In5P2Sb3 (space group Imm2) / PET-MAD-S 1.6 (machine-learned potential) / lowest zone-centre optic mode frequency (negative when imaginary) 40.16 cm^-1 / mean phonon thermal conductivity κ_ph at a temperature of 300 K 10.14 W m-1 K-1 / Tr(κ_L)/3 at 300 K with zero isotopic mass variance 10.18 W m-1 K-1
NbNi4 (space group I4/m) / HISS / lowest zone-centre optic mode frequency (negative when imaginary) 173.7 cm^-1
MnIrCoGe (space group F-43m), at 12 GPa / HSE06 / lowest zone-centre optic mode frequency (negative when imaginary) 197.6 cm^-1
SnBi3 (space group Pmm2) / HSE06 / lowest zone-centre optic mode frequency (negative when imaginary) 10.29 cm^-1
Ca2Rh3P (space group R-3m) / HSE06 / lowest zone-centre optic mode frequency (negative when imaginary) 96.22 cm^-1
tetragonal tungsten iron silicide WFe3Si2 (space group P4/mmm), under uniaxial strain of +1.5% in the [100] direction / PBEsol / lowest zone-centre optic mode frequency (negative when imaginary) 124.7 cm^-1
tetragonal Sc4SiSe3 (space group I4/mmm), under uniaxial strain of +2% in the [100] direction / r2SCAN / lowest zone-centre optic mode frequency (negative when imaginary) 99.48 cm^-1
cubic hafnium zirconium oxide Hf3ZrO8 (space group P-43m) / PET-OMat-S (machine-learned potential) / lowest zone-centre optic mode frequency (negative when imaginary) -132.0 cm^-1
Zr4Hf4SiGe3 (space group I4mm) / r2SCAN / lowest zone-centre optic mode frequency (negative when imaginary) 60.89 cm^-1
tetragonal AlKSiO4 (space group I-4), +3.6% isotropic strain within the (110) plane / r²SCAN+D4 / lowest zone-centre optic mode frequency (negative when imaginary) 59.62 cm^-1 / mean high-frequency relative permittivity 2.238 / long-wavelength refractive index n_∞ averaged over polarisation directions 1.496 [experiment: unstrained AlKSiO4 (kalsilite, P63): refractive index 1.54 (at 589 nm, anisotropic crystal)]
monoclinic cesium rubidium selenide Cs3Rb5Se4 (space group Pm), at the lattice parameters of Cs3Rb5Te4 / PET-OMAD-S (machine-learned potential) / lowest zone-centre optic mode frequency (negative when imaginary) 14.56 cm^-1
trigonal Al3In5P5As3 (space group P3m1) / r2SCAN / lowest zone-centre optic mode frequency (negative when imaginary) 27.57 cm^-1 / mean phonon thermal conductivity κ_ph at a temperature of 300 K 21.82 W m-1 K-1 / lattice thermal conductivity perpendicular to the c axis at 300 K 25.96 W m-1 K-1 / lattice thermal conductivity parallel to c (300 K) 13.53 W m-1 K-1 / Tr(κ_L)/3 at 300 K with zero isotopic mass variance 21.87 W m-1 K-1
cubic intermetallic MoZn4 (space group Im-3m) / WC / lowest zone-centre optic mode frequency (negative when imaginary) -92.69 cm^-1
ZrRhAg2 (space group I4/mmm) / PBEsol / lowest zone-centre optic mode frequency (negative when imaginary) 117.8 cm^-1 / phonon-limited basal-plane resistivity at 300 K 9.059 micro-ohm cm / ρ_c (phonon-limited, 300 K) 23.25 micro-ohm cm / electron-phonon interaction constant lambda 0.197 / electron mean free path (EMFP) at 300 K 18.24 nm
MoPt2 (space group Immm), -3% uniaxial strain along [010] / PET-OMAD-S (machine-learned potential) / lowest zone-centre optic mode frequency (negative when imaginary) 115.0 cm^-1
tetragonal Pb5Sb2OTe (space group P4/mmm) / PBEsol / lowest zone-centre optic mode frequency (negative when imaginary) -101.4 cm^-1